Compound & Symmetry & System & Theory & Remark & Result \\
\hline
a-InGaZnO$_4$ (6.9 OH/nm²) & - & Mo atom (bonded to 6 F, and to O of the surface) of intact adsorbed MoF6, coverage 0.86 per nm² & r2SCAN on r2SCAN+rVV10 geometries & one small patch, and a learned potential made the glass; the surface is metastable, as it has a lower form; at best metastable, as a reacted form is lower; a bond of the surface opens; less sure, as electrons probably drifted into a level that the hole pulls down & Bader charge of Mo (with the core hole, counting its charge) 2.75 e; adsorbate's gain of Bader electrons with the core hole (which overstates the charge transfer) 0.73 \\
two-atom system of uncharged Sr and Nb in free space & - & lowest electronic state found & scalar-relativistic r2SCAN & - & highest occupied orbital energy (0.3 Å apart) -4.32 eV; highest occupied orbital energy (0.35 Å apart) -1.01 eV; highest occupied orbital energy (0.4 Å apart) -2.68 eV; highest occupied orbital energy (0.45 Å apart) -5.07 eV; highest occupied orbital energy (0.5 Å apart) -5.48 eV; highest occupied orbital energy (0.6 Å apart) -4.90 eV \\
H_i point defect near the interface of a-ZrO$_2$ on a-Al$_2$O$_3$ & - & 0.6 Å into the amorphous Al2O3 from interface 1, bonded to 1 O at charge +1, bonded to 2 Zr at charge -1, Fermi level at the VBM of amorphous ZrO2, against H2 molecules & hybrid DFT (HSE06) & one site in one model; not checked against measurements & formation energy (charge +1) -2.89 eV; formation energy (charge 0) 2.49 eV; formation energy (charge -1) 4.63 eV \\
gas-phase ligand exchange Si(CH3)3(N(CH3)2) + SiH3N(CH3)2 → Si(CH3)2(N(CH3)2)2 + SiH3CH3 & - & - & ωB97M-V//ωB97X-D3(BJ) & - & Eckart tunneling factor at the highest transition state (100 °C) 1; Eckart tunneling factor at the highest transition state (200 °C) 1; Eckart tunneling factor at the highest transition state (300 °C) 1; Eckart tunneling factor at the highest transition state (400 °C) 1 \\
bare (111) face of Pt & - & one impact of a neutral 6.8 eV Xe atom, incident at 45° from the normal, on a line that passes 0.88 Å from Pt at the top and 1.29 Å from Pt at the top, slab at 0 K, depths below the host's highest atom, negative above it & r2SCAN molecular dynamics & one trajectory, not a mean & kinetic energy of the projectile (at 1.3 fs) 6.87 eV; kinetic energy of the projectile (at 24 fs) 6.91 eV; kinetic energy of the projectile (at 44.4 fs) 6.92 eV; kinetic energy of the projectile (at 64.8 fs) 6.75 eV; kinetic energy of the projectile (at 85.8 fs) 6.17 eV; kinetic energy of the projectile (at 108.5 fs) 4.20 eV \\
gaseous SbBr⁻ & - & doublet, anion of: antimony monobromide & ωB97X-D3(BJ) & - & Hirshfeld charge on the Sb atom -0.60 e; Hirshfeld charge on the Br atom -0.40 e; Hirshfeld spin population on the Sb atom 0.94; Hirshfeld spin population on the Br atom 0.06 \\
SiH$_4$ adsorbed on hydroxylated hexagonal La$_2$O$_3$(0001) with 10.0 OH per nm² & - & coverage 0.83 per nm², intact & r2SCAN+rVV10 & one of several forms of this termination; the surface is metastable, as it has a lower form & deformation energy of the surface 0.35 eV; deformation energy of the adsorbate 0.65 eV; interaction energy of the deformed adsorbate and surface -1.39 eV; nonlocal dispersion term of the adsorption energy -0.18 eV; zero-point energy change on adsorption 0.07 eV; highest harmonic wavenumber of the adsorbate 2100 cm-1 \\
conversion of the ring substituent C(CH$_2$)$_2$ to C(CH)(CH$_2$) in adsorbed cyclo[C(C(CH$_2$)$_2$)CCHC(CH$_3$)CHCH] by O*, with formation of OH*, on Ru(10$\bar{1}$5) & - & - & r2SCAN+rVV10//rev-vdW-DF2 & the same calculation in rev-vdW-DF2 missed its lab check & activation barrier from the separately adsorbed reactants 1.49 eV \\
the aqueous cleavage of the Ga-O bond of Ga(OH)2(H2O)-OIn(OH)2(H2O) (a cluster model of an oxide of In, Ga, Zn or Sn, such as IGZO or ITO) by oxalic acid & - & 3 further explicit waters, etchant at 1 mol/L, a path on which the metal first binds the new group & PBE0-D3(BJ)/SMD//B3LYP-D4 & this method missed its lab check; includes the metal's uptake of water; the metal may hold too few waters; forms with a further bridge, which can be much lower, were left out & Gibbs energy of the product complex relative to the separated reactants (25 °C) -31.8 kJ/mol \\
wurtzite ZnO & P63mc & Fe on Zn's site, charge +1, spin 5/2, about C3v symmetry, nucleus: O with 4 Zn at 1.96 to 2.00 Å, 3.21 Å from the atom with the most spin & r2SCAN on HSE06 geometries & in a test radical the isotropic part was over 25% off the all-electron value & isotropic ¹⁷O hyperfine coupling a 0.46 MHz; axial ¹⁷O hyperfine coupling b (A∥ = a + 2b) -0.24 MHz \\
gas-phase dissociative ionization e⁻ + GeMe(OH)2 → Ge(OH)2 + CH3⁺ + 2 e⁻ & - & - & ωB97M-V//ωB97X-D3(BJ) & not checked against measurements & thermochemical threshold energy at 0 K 10.67 eV \\
C & Fd$\bar{3}$m & point defect $\mathrm{H_{i}}$, charge -1, no free-carrier scattering & PBEsol (partly with r2SCAN force constants) + T-matrix and Boltzmann transport & the same calculation in r2SCAN missed its lab check on dopants that give free carriers; from a small supercell, whose images affect the defect strongly & lattice thermal conductivity at 300 K (1e17 defects/cm³) 2310 W/(m K); lattice thermal conductivity at 300 K (1e18 defects/cm³) 2270 W/(m K); lattice thermal conductivity at 300 K (1e19 defects/cm³) 1950 W/(m K); lattice thermal conductivity at 300 K (1e20 defects/cm³) 1100 W/(m K); lattice thermal conductivity at 300 K (1e21 defects/cm³) 430 W/(m K) \\
reaction Zr(N(CH3)2)2(Cp)* → Zr(N(CH3)2)(Cp)* + N(CH3)2* on Si-terminated ZrSi2(021) (axes c < a < b) & - & - & rev-vdW-DF2 & this method puts whole depositions too far uphill & reaction energy (each species adsorbed separately) -0.84 eV \\
antimony at the coincidence-lattice interface of copper (111) with the (0001) face of β-phase Si$_3$N$_4$ & - & one solute atom per 0.50 nm², matched at 9:1 surface cells, rotated by 0°, Si3N4 strained by -0.3% and -0.3% & RPBE & the same calculation in r2SCAN missed its lab check; an idealized interface, with no sites tried inside the Si3N4; the conductor would break within itself first; the fracture surfaces are metastable & Rice-Wang change in the work of separation per solute atom (negative if embrittling) (solute on the Cu fracture surface) -1.14 eV \\
reaction Ni(EtCp)2(g) + 3 AlH3(N(CH3)3)(g) → NiAl3(s) + 2 cyclo[C(CHCH3)CHCHCHCH](g) + 3 N(CH3)3(g) + 11/2 H2(g) & - & - & RPBE//rev-vdW-DF2 & this method missed its lab check, putting depositions too far uphill & electronic reaction energy -1.14 eV; reaction free energy with each gas at 1 bar (200 °C) -5.51 eV; reaction free energy with each gas at 1 bar (300 °C) -6.31 eV; reaction free energy with each gas at 1 bar (400 °C) -7.13 eV \\
gaseous HfCl2Br⁺ & - & singlet, cation of: bromodichlorohafnium & ωB97X-D3(BJ) & - & zero-point energy 0.091 eV \\